DFT results

## Hg2Rh2Sc [Cmmm], no spin
r2SCAN results
volume: 18.4 Å³ per atom